Simulation summary

- BaCu2Al, slab cut parallel to the (10-10) plane, ≈7-Å-thick layer with the outermost Cu substituted by Co, indices in the ordered crystal's lattice basis: DFT-r2SCAN (remark: doubtful) density of states within about 0.2 eV of the Fermi level 0.765 states/eV per atom
- WRu2Ga (space group P4/mmm): WC density of states within about 0.2 eV of the Fermi level 0.606 states/eV per atom, mean Fermi velocity 4.818 10⁵ m/s
- PtPd8Sn2 (space group Immm), (001) slab, film 17.8 angstroms in thickness: r2SCAN-L density of states within about 0.2 eV of the Fermi level 0.587 states/eV per atom
- ZrMnGe2 (space group P4/nmm): DFT (LDA) density of states within about 0.2 eV of the Fermi level 0.448 states/eV per atom, spin polarisation near the Fermi level -0.27 %, largest spin moment on one atom 2.547 μB